NH2 adsorbed on Mo(110) precovered with 2.9 (CH3)3CN per nm² (1.75 nm² cell) was studied in r2SCAN+rVV10//rev-vdW-DF2 (remark: the same calculation in rev-vdW-DF2 missed its lab check on clean surfaces; the clean surface's cell may differ in width), where its shift in adsorption energy vs. the clean surface (positive if weaker) equals 0.24 eV.

Ru(EtCp)(dmpd) adsorbed on Ru(0001) precovered with 0.6 dmpd per nm² (1.59 nm² cell, dmpd: 2,4-dimethylpentadienyl) was studied in rev-vdW-DF2 (remark: this method missed its lab check on clean surfaces; it binds differently on the clean surface), where its shift in adsorption energy vs. the clean surface (positive if weaker) equals 0.26 eV.